DFT results

crystal & system & functional & remark & log10 of the rate per bond in s⁻¹ (in equilibrium with the gas at 1 bar, 25 °C) \\
\hline
hydrogenated amorphous silicon (a-Si:H) containing 10% hydrogen (H$_{12}$Si$_{108}$ supercell) & reaction Si-Si + H2 → Si-H + H-Si of one molecule with one Si-Si bond, one typical site, d(Si–Si) = 2.33 Å, attacked Si bound to 4 Si, leaving Si to 4 Si, ∠(attacked–leaving–neighbor) = 89°, 111°, 134° & transition-state theory on r2SCAN+rVV10 & not checked against measurements; a learned potential made the glass; other bonds change too; some cells of the glass have a lower form; may be several orders of magnitude too high; no tunnelling or back reaction & -22.5 \\